First-principles data

Task: estimate the transition-state theory on r²SCAN+rVV10 result for HfCl4 adsorbed on a full inhibitor layer of benzotriazole (bound by benzotriazole + OH* → C6H4N3* + H2O; 4.2 per nm²), less one molecule per cell, on amorphous HfO2 with 6.7 OH per nm² (1.19 nm² cell) (remark: not checked against measurements; it binds more strongly between the inhibitors; one patch of a glass that a learned potential made; rates may be too high at low temperature; with estimated vibrations).
Answer: Arrhenius activation energy for molecular desorption (250 °C) 1.10 eV, log10 of the attempt frequency for molecular desorption in s⁻¹ at 250 °C 18.8, log10 of the rate coefficient for molecular desorption in s⁻¹ at 150 °C 5.7, log10 of the rate coefficient for molecular desorption in s⁻¹ at 250 °C 8.2 and log10 of the rate coefficient for molecular desorption in s⁻¹ at 350 °C 9.9

Q: What does transition-state theory on ωB97M-V//r²SCAN+rVV10 give for Mo(CO)6 adsorbed on α-cristobalite SiO2(101) surface with 4.9 OCH3 groups per nm² (surface cell area 1.63 nm², p = 10 Pa) (remark: not checked against measurements; a lower, reacted state exists)?
A: The log10 of the equilibrium fractional coverage by the intact molecule at 250 °C, ignoring reactions is -8.6.

Q: What does optB88-vdW//r²SCAN+rVV10 give for the reaction MoCl5 → MoCl4* + Cl* at a full inhibitor layer of (dimethylamino)trimethylsilane (bound by SiMe3(NMe2) → SiC3H9* + C2H6N*; 1.2 per nm²), less one molecule per cell, on tungsten (110) surface with an ordered (2×1) oxygen adlayer in three-fold hollows at half-monolayer coverage (surface cell area 1.70 nm²) (remark: not checked against measurements; from a constrained structure, not a true saddle)?
A: The apparent barrier (transition state vs. separated reactants) is -2.52 eV and the ΔE‡ (from the adsorbed state) is 0.54 eV.

Q: What does transition-state theory on r²SCAN+rVV10 give for the reaction butanal → butanal* (bound by its C and its O, with one of the surface's OH pulled off it and onto the C in the product's settled form) on amorphous Al2O3 with 7.2 OH per 100 Å² of surface (surface cell area 1.11 nm², p = 10 Pa) (remark: this method missed its lab check on sticking probabilities; includes a surface proton's move; one patch of a glass that a learned potential made; the product can fall back, so it assumes a further step that takes 1 s; the slab has a lower form)?
A: The common logarithm of the net per-site reaction rate in s⁻¹ at 150 °C, competition from other reactions ignored is -5.6, the common logarithm of the net per-site reaction rate in s⁻¹ at 250 °C, competition from other reactions ignored is -6.3, the common logarithm of the net per-site reaction rate in s⁻¹ at 350 °C, competition from other reactions ignored is -7.7 and the common logarithm of the net per-site reaction rate in s⁻¹ at 450 °C, competition from other reactions ignored is -8.7.

Q: What does transition-state theory on optB88-vdW//r²SCAN+rVV10 give for the reaction PH2(tBu) → PH2* + tBu* (PH2(tBu) = (tert-butyl)phosphine) on bare Ge(100) in the p(2×2) buckled-dimer reconstruction (surface cell area 1.28 nm², p = 10 Pa) (remark: r2SCAN+rVV10 missed its lab check on sticking probabilities; a higher saddle may lie on the way; a lower path may exist; a structure isn't fully relaxed; an approximate top, which may be no true saddle; with estimated vibrations)?
A: The decadic logarithm of the rate coefficient in s⁻¹ for reaction out of the adsorbed state at 250 °C is -4.9.

Q: What does r²SCAN+rVV10 give for the reaction Ru(EtCp)* + H2 → RuH(EtCp)* + H* (with that H on an atom that held the fragment) on hydroxylated monoclinic ZrO2(-111), with 4.5 bridging OH per nm², carrying the product of O-H* + Ru(EtCp)(NC4H4) → O-Ru(EtCp)* + pyrrole (1.33 nm² cell) (remark: not checked against measurements; the precursor's own reaction is doubtful)?
A: The reaction energy with the products still adsorbed, referenced to the separated reactants is -0.87 eV.

Q: What does optB88-vdW//r²SCAN+rVV10 give for the reaction Ge-H* + Hf(NMe2)4 → Ge-Hf(NMe2)3* + HNMe2 (Hf(NMe2)4 = tetrakis(dimethylamido)hafnium) on Si0.5Ge0.5(100) carrying OH on the Si and H on the Ge of each dimer, alternately on either side of the row (surface cell area 1.22 nm²) (remark: r2SCAN+rVV10 missed its lab check on barriers; one random arrangement of the alloy)?
A: The ΔE‡ (from the adsorbed state) is 0.49 eV and the apparent barrier (transition state vs. separated reactants) is -0.69 eV.

Q: What does optB88-vdW//r²SCAN+rVV10 give for the reaction HfCl4 → HfCl3* + Cl* at a full inhibitor layer of acetylacetone (enol) (bound by Hacac → C5H7O2* + ½ H2; 3.4 per nm²) on pristine TiN(100) (surface cell area 1.78 nm²) (remark: not checked against measurements; from a constrained structure, not a true saddle; the top may be a constrained point on the way into the layer)?
A: The apparent barrier (transition state vs. separated reactants) is 0.39 eV and the ΔETS = ETS(with inhibitor) − ETS(without inhibitor), best site on each surface is 2.23 eV.

Task: estimate the optB88-vdW//r²SCAN+rVV10 result for bis(tert-butylimido)bis(dimethylamido)molybdenum adsorbed on disordered RuO2 layer on Ru(0001), with 3.8 OH per nm² (a model of ruthenium's native oxide) (1.57 nm² cell) (remark: not checked against measurements; includes a change of the surface's moments; its electronic state is in doubt; one patch of a glass that a learned potential made).
Answer: molecular adsorption energy (negative if bound) -3.12 eV

Q: What does rev-vdW-DF2//r²SCAN+rVV10 give for the reaction N-H* + Ru(C6H6)(chd) → N-Ru(C6H6)(chd·H)* (Ru(C6H6)(chd) = (benzene)(1,3-cyclohexadiene)ruthenium) on β-Si3N4(0001) with 6.0 OH and 6.0 NH per nm² (1.50 nm² cell) (remark: r2SCAN+rVV10 missed its lab check on barriers; a higher saddle may lie on the way; a lower path may exist; a spin crossing wasn't calculated; other bonds change too; the saddle may be that of another motion; the slab has a lower form)?
A: The ΔE‡ (from the adsorbed state) is 3.46 eV and the apparent barrier (transition state vs. separated reactants) is 2.84 eV.

Task: estimate the transition-state theory on optB88-vdW//r²SCAN+rVV10 result for the reaction O-H* + HfCl4 → O-HfCl3* + HCl at a full inhibitor layer of ethanol (bound by EtOH + OH* → C2H5O* + H2O; 3.4 per nm²) on Mo native oxide, modeled as a-MoO3 with 4.1 OH/nm² (surface cell area 1.46 nm², p = 10 Pa) (remark: not checked against measurements; from a constrained structure, not a true saddle; one patch of a glass that a learned potential made; with estimated vibrations).
Answer: decadic logarithm of the rate coefficient in s⁻¹ for reaction out of the adsorbed state at 250 °C 3.5

Q: What does transition-state theory on rev-vdW-DF2//r²SCAN+rVV10 give for the reaction Ru(EtCp)2 → C14H17Ru* + H* (by C-H scission; Ru(EtCp)2 = bis(ethylcyclopentadienyl)ruthenium) at a full inhibitor layer of phenol (bound by phenol → C6H5O* + ½ H2; 2.5 per nm²), less one molecule per cell, on clean Ru(0001) surface (surface cell area 1.57 nm², p = 10 Pa) (remark: not checked against measurements; an unconfirmed saddle; assumes that the H is carried off; with estimated vibrations)?
A: The common logarithm of the net per-site reaction rate in s⁻¹ at 150 °C, competition from other reactions ignored is 1.4, the common logarithm of the net per-site reaction rate in s⁻¹ at 250 °C, competition from other reactions ignored is 0.8 and the common logarithm of the net per-site reaction rate in s⁻¹ at 350 °C, competition from other reactions ignored is 0.5.

Q: What does transition-state theory on HSE06-D3(BJ)//r²SCAN+rVV10 give for tricarbonyl(2,3-dimethylbutadiene)ruthenium adsorbed on amorphous InGaZnO4 with 6.9 OH per nm² (1.16 nm² cell) (remark: not checked against measurements; one patch of a glass that a learned potential made; the slab has a lower form)?
A: The Arrhenius activation energy for molecular desorption (250 °C) is 0.85 eV, the log10 of the rate coefficient for molecular desorption in s⁻¹ at 150 °C is 7.9, the log10 of the rate coefficient for molecular desorption in s⁻¹ at 250 °C is 9.8, the log10 of the rate coefficient for molecular desorption in s⁻¹ at 350 °C is 11.1 and the log10 of the rate coefficient for molecular desorption in s⁻¹ at 450 °C is 12.0.

Q: What does transition-state theory on rev-vdW-DF2//r²SCAN+rVV10 give for the reaction C5H14NSi* → CH3* + C4H11NSi* at a full inhibitor layer of (dimethylamino)trimethylsilane (bound by SiMe3(NMe2) → SiC5H14N* + H*; 2.7 per nm²) on unpassivated (111)-oriented CoSi2 with a terminal Si-Co-Si trilayer (surface cell area 1.10 nm²) (remark: r2SCAN+rVV10 missed its lab check on layers' densities and losses; faster ways of decomposing weren't searched; the products may lie far above their lowest places; with estimated vibrations)?
A: The common logarithm of the net per-site reaction rate in s⁻¹ at 150 °C, competition from other reactions ignored is -16.2, the common logarithm of the net per-site reaction rate in s⁻¹ at 250 °C, competition from other reactions ignored is -10.7, the common logarithm of the net per-site reaction rate in s⁻¹ at 350 °C, competition from other reactions ignored is -6.9 and the common logarithm of the net per-site reaction rate in s⁻¹ at 450 °C, competition from other reactions ignored is -4.2.

Q: What does r²SCAN+rVV10 give for bis(2,4-dimethylpentadienyl)ruthenium adsorbed on clean Pt(111) surface (surface cell area 1.07 nm²) (remark: its electronic state is in doubt; the adsorbed molecule has a nearly broken bond)?
A: The supercell dipole moment change due to adsorption, positive when the positive end points to the vacuum is 1.13 e Å, the ΔWF upon adsorption is -1.93 eV, the zero-point correction to the adsorption energy, ΔE_ZPE is -0.04 eV and the entropy change on adsorption (harmonic approximation, 250 °C, 1 bar) is -233 J/(mol K).

Task: estimate the rev-vdW-DF2//r²SCAN+rVV10 result for H2 adsorbed on amorphous WO3 with 4.1 OH per nm² (a model of tungsten's native oxide), carrying the product of MoO2(acac)2 → MoO2(acac)* + acac* (surface cell area 1.46 nm²) (remark: not checked against measurements; one patch of a glass that a learned potential made; the precursor's own reaction is doubtful).
Answer: molecular adsorption energy (negative if bound) -0.08 eV

Task: estimate the transition-state theory on optB88-vdW//r²SCAN+rVV10 result for the reaction MoH2(PhEt)* + H2 → MoH2(H2)* + PhEt on Si(100)-(2×1), with one H on each dimer atom, carrying the product of Mo(PhEt)2 → Mo(PhEt)* + PhEt (with further changes of bonds) (surface cell area 1.18 nm², p = 10 Pa) (remark: not checked against measurements; a lower path may exist; the precursor's own reaction is doubtful; the products lie above the transition state).
Answer: Arrhenius activation energy Ea with the adsorbed state as initial state, T = 250 °C 1.76 eV, decadic logarithm of the rate coefficient in s⁻¹ for reaction out of the adsorbed state at 250 °C -5.7 and log10 of the fraction of impinging molecules that react at 250 °C -23.8

Task: estimate the transition-state theory on rev-vdW-DF2//r²SCAN+rVV10 result for the reaction Ru(EtCp)2 → C14H17Ru* + H* (by C-H scission; Ru(EtCp)2 = bis(ethylcyclopentadienyl)ruthenium) at a full inhibitor layer of butanethiol (bound by BuSH → C4H9S* + H*; 2.5 per nm²) on pristine TiC(100) (surface cell area 1.21 nm², p = 10 Pa) (remark: not checked against measurements; an unconfirmed saddle; the product can fall back, so it assumes a further step that takes 1 s; with estimated vibrations).
Answer: common logarithm of the net per-site reaction rate in s⁻¹ at 150 °C, competition from other reactions ignored -23.1, common logarithm of the net per-site reaction rate in s⁻¹ at 250 °C, competition from other reactions ignored -21.4 and common logarithm of the net per-site reaction rate in s⁻¹ at 350 °C, competition from other reactions ignored -20.2

Q: What does transition-state theory on optB88-vdW//r²SCAN+rVV10 give for the reaction Ru(EtCp)2 → C14H17Ru* + H* (by C-H scission, with the H going to the surface's N; Ru(EtCp)2 = bis(ethylcyclopentadienyl)ruthenium) on bare tetragonal W2N(001), of the β-Mo2N type (1.46 nm² cell, gas at 10 Pa) (remark: r2SCAN+rVV10 missed its lab check on sticking probabilities; crowded by its periodic images; its electronic state is in doubt; the adsorbed molecule has a nearly broken bond; the slab has a lower form; with estimated vibrations)?
A: The decadic logarithm of the rate coefficient in s⁻¹ for reaction out of the adsorbed state at 250 °C is -4.8.

Task: estimate the transition-state theory on rev-vdW-DF2//r²SCAN+rVV10 result for the reaction Mo(CO)6 → Mo(CO)5* + CO* at a full inhibitor layer of butanethiol (bound by BuSH → C4H9S* + ½ H2; 5.9 per nm²) on clean Mo(110) surface (surface cell area 1.54 nm², p = 10 Pa) (remark: not checked against measurements; a higher saddle may lie on the way; from a constrained structure, not a true saddle; the inhibitors move aside, over an unknown barrier; the top is only an upper limit; the top may be a constrained point on the way into the layer; with estimated vibrations).
Answer: Arrhenius activation energy Ea with the adsorbed state as initial state, T = 250 °C 1.95 eV, decadic logarithm of the rate coefficient in s⁻¹ for reaction out of the adsorbed state at 250 °C -8.4 and log10 of the fraction of impinging molecules that react at 250 °C -22.9

Q: What does transition-state theory on optB88-vdW//r²SCAN+rVV10 give for bis(acetylacetonato)dicarbonylruthenium adsorbed on bare Cu(111) (1.48 nm² cell) (remark: not checked against measurements; the adsorbed molecule has a nearly broken bond)?
A: The Arrhenius activation energy for molecular desorption (250 °C) is 1.35 eV, the log10 of the rate coefficient for molecular desorption in s⁻¹ at 150 °C is 2.4, the log10 of the rate coefficient for molecular desorption in s⁻¹ at 250 °C is 5.5, the log10 of the rate coefficient for molecular desorption in s⁻¹ at 350 °C is 7.6 and the log10 of the rate coefficient for molecular desorption in s⁻¹ at 450 °C is 9.0.